First-principles data

We ran r²SCAN molecular dynamics on one impact of a neutral 50 eV Ar atom on Si(100)-(2×1), with one Cl on each dimer atom (incident at 75° from the normal, on a line that passes 0.97 Å from Cl 1.9 Å above the top and 0.70 Å from Cl 1.9 Å above the top, slab at 0 K, depths below the host's highest atom, negative above it) (remark: one trajectory, not a mean) and found that its total kinetic energy of the slab atoms after 25.9 fs is 0.01 eV, its total kinetic energy of the slab atoms after 30.1 fs is 0.03 eV, its total kinetic energy of the slab atoms after 51.5 fs is 0.90 eV, its total kinetic energy of the slab atoms after 56.9 fs is 2.08 eV, its total kinetic energy of the slab atoms after 69.5 fs is 3.78 eV and its total kinetic energy of the slab atoms after 96.2 fs is 2.76 eV. We ran r²SCAN molecular dynamics on one impact of a neutral 25 eV H atom on adsorbate-free W(110) (incident along the normal, aimed at a point 0.1 Å from the highest W atom, on a line that passes 0.10 Å from W at the top and 1.48 Å from W 2.1 Å below the top, slab at 0 K, depths below the host's highest atom, negative above it) (remark: one trajectory, not a mean; leaves out the loss to the electrons, which may be larger) and found that its total kinetic energy of the slab atoms after 5.3 fs is 0.52 eV, its total kinetic energy of the slab atoms after 6.1 fs is 0.51 eV and its total kinetic energy of the slab atoms after 46.4 fs is 0.15 eV. We ran r²SCAN molecular dynamics on one impact of a neutral 25 eV H atom on bare monoclinic HfO2(-111) (incident along the normal, on a line that passes 0.80 Å from O 1.2 Å below the top and 1.59 Å from Hf 1.2 Å below the top, slab at 0 K, depths below the host's highest atom, negative above it) (remark: one trajectory, not a mean) and found that its total kinetic energy of the slab atoms after 0.1 fs is 0.00 eV, its total kinetic energy of the slab atoms after 1 fs is 0.00 eV, its total kinetic energy of the slab atoms after 1.9 fs is 0.00 eV, its total kinetic energy of the slab atoms after 2.9 fs is 0.00 eV, its total kinetic energy of the slab atoms after 3.8 fs is 0.00 eV and its total kinetic energy of the slab atoms after 4.7 fs is 0.03 eV. We ran r²SCAN molecular dynamics on one impact of a neutral 6.8 eV Xe atom on adsorbate-free Pt(111) (incident at 45° from the normal, on a line that passes 0.92 Å from Pt at the top and 1.05 Å from Pt at the top, slab at 0 K, depths below the host's highest atom, negative above it) (remark: one trajectory, not a mean) and found that its total kinetic energy of the slab atoms after 357.1 fs is 1.58 eV. We ran r²SCAN molecular dynamics on one impact of a neutral 5 eV Ar atom on (0001) surface of graphite (incident at 45° from the normal, on a line that passes 2.00 Å from C at the top and 1.01 Å from C at the top, slab at 0 K, depths below the host's highest atom, negative above it) (remark: the total energy wasn't well conserved; one trajectory, not a mean) and found that its total kinetic energy of the slab atoms after 80.6 fs is 0.86 eV, its total kinetic energy of the slab atoms after 98.8 fs is 1.01 eV, its total kinetic energy of the slab atoms after 117 fs is 0.84 eV, its total kinetic energy of the slab atoms after 135.2 fs is 0.78 eV, its total kinetic energy of the slab atoms after 153.3 fs is 0.94 eV and its total kinetic energy of the slab atoms after 194.9 fs is 1.47 eV.